Calculated properties

r2SCAN gives the +2 charge state of a peroxide created by self-trapping of holes in a-In-Ga-O (In-to-Ga ratio of 1 to 1) (on atoms within a few Å of an O site at the VBM, initial O–In bond lengths 2.04, 2.10 and 2.11 Å) (remark: a learned potential made the glass; not checked against measurements, and a related check on crystals missed; a single hole may be bound too weakly; one site in one model) an effective correlation energy U of 0.00 eV.
HSE06 (relaxed in HSE06) predicts that an interstitial O2 molecule in amorphous In-Ga-Zn oxide (In:Ga:Zn = 3:1:1) (at a site beside a void where it rests at charge 0 as a triplet O2 molecule, with O bonded to no metal, and O bonded to no metal) (remark: a learned potential made the glass; not checked against measurements, and a related check on crystals missed; one site in one model) has an effective correlation energy U of 0.58 eV.
TASK predicts that a V_As centre in the near-interface region of Al<sub>2</sub>O<sub>3</sub> on cation-terminated In<sub>0.5</sub>Ga<sub>0.5</sub>As(001) (Al<sub>2</sub>O<sub>3</sub> on the lower cation-terminated (001) side of In<sub>0.5</sub>Ga<sub>0.5</sub>As, interface 2, site 1.9 Å into the In<sub>0.5</sub>Ga<sub>0.5</sub>As with a coordination shell of 2 Ga and 2 In) (remark: one site in one model; includes a wider rearrangement of the stack; the same calculation in HSE06 missed its lab check) has an effective correlation energy U (charge 0) of -0.02 eV and an effective correlation energy U (charge -1) of 0.97 eV.
TASK predicts that oxygen vacancy near the a-HfO<sub>2</sub>/a-Al<sub>2</sub>O<sub>3</sub> interface (at a depth of 4.1 Å in amorphous HfO<sub>2</sub> from interface 2, 3-fold coordinated by Hf) (remark: one site in one model; a lower structure may be missing; the same calculation in HSE06 missed its lab check) has an effective correlation energy U (charge +1) of 0.15 eV.
TASK gives an O vacancy near the interface of Al2O3 on GaN(0001) (3.6 Å into the amorphous Al2O3 from interface 1, the Ga face, (0001), of GaN against Al2O3, at a site bonded to 3 Al) (remark: one site in one model; a lower structure may be missing; the same calculation in HSE06 missed its lab check) an effective correlation energy U (charge +1) of -0.03 eV.
HSE06 predicts that O interstitial near the amorphous HfO<sub>2</sub>/amorphous InGaZn<sub>4</sub>O<sub>7</sub> interface (3.1 Å into the amorphous InGaZn4O7 from interface 1, bonded to 1 Ga + 1 In + 2 Zn at charge 0, bonded to 1 Ga + 1 In + 2 Zn at charge -2) (remark: one site in one model; includes a wider rearrangement of the stack; this method missed its lab check) has an effective correlation energy U (charge -1) of -0.56 eV.
DD-PBE0 gives N on O's site in amorphous InGaZnO4 of low density (4.75 g/cm³) (at an O site originally bonded to Zn at 1.95 Å, Zn at 2.00 Å, Zn at 2.05 Å, In at 2.06 Å) (remark: a learned potential made the glass; not checked against measurements, and a related check on crystals missed; a single hole may be bound too weakly; one site in one model) an effective correlation energy U of -0.05 eV.
HISS predicts that a single N-for-O substitution in amorphous-phase In<sub>2</sub>O<sub>3</sub> (O site, d(O–In) = 2.06, 2.13, 2.21, 2.44 Å in the pristine structure) (remark: a learned potential made the glass; not checked against measurements, and a related check on crystals missed; a single hole may be bound too weakly; one site in one model) has an effective correlation energy U of -0.56 eV.